First-principles data

Task: estimate the LDA result for the (100) surface of PtB (I4/mmm) (3.8 Å film) (remark: doubtful: it includes the strain energy of another functional's geometry).
Answer: surface energy 2.32 J/m2

Task: estimate the PBEsol result for the (11-20) HgAsP surface (No. 160) (10.2 Å thick film).
Answer: electron affinity 4.52 eV

Q: What does PBEsol give for La substituting for Ba in Ba2CuGa3Ge4 (P-4m2) (10% La)?
A: The lattice constant a is 4.602 Å, the lattice constant c is 10.01 Å, the mean distance from the doped site to its 18 nearest neighbours is 3.447 Å and the change in volume per atom is -0.671 %.

Q: What does HSE06 give for NiIn₂Te₄ (No. 82)?
A: The density of states within about 0.4 eV of the Fermi level is 0.606 states/eV per atom.

Q: What does HSE06+D3(BJ) give for a 2D form of HfZrS₂Se₂ (No. 12) (2 layers thick) (remark: doubtful: the result may have an error that comes from the set-up or the analysis)?
A: The mean electron effective mass is 0.44 m_e.

Task: estimate the r2SCAN result for a substitutional Ge impurity at the Ga site (Ge_Ga) (site 2 of 2) in In₃Ga₂As₄Sb (No. 160) (site fraction 1/8).
Answer: substitution energy 1.29 eV

Task: estimate the PBEsol result for a substitutional Ni impurity at the Zn site (Ni_Zn) in Sr₃Pt₇Zn₂ (No. 12) (site fraction 1/6).
Answer: substitution energy 0.89 eV

Task: estimate the LDA result for a substitutional O impurity at the N site (O_N) (site 3 of 5) in Hf₃Nb₄C₂N₅ (No. 1) (site fraction 1/10) (remark: doubtful: it includes the strain energy of another functional's geometry).
Answer: substitution energy -1.30 eV